According to GGA-PBEsol, HgAu$_2$GeTeSSe$_2$ (#1) (remark: doubtful) has an electron effective mass of 0.32 m_0.
According to vdW-DF-C09, CdGe$_2$I$_6$ (#12) has an electron effective mass of 0.34 m_0.
According to r²SCAN, Li$_2$Ba$_2$SbBi (#187) has an electron effective mass of 0.37 m_0.
According to r²SCAN, LuLiS$_2$ (#141) has an electron effective mass of 0.36 m_0.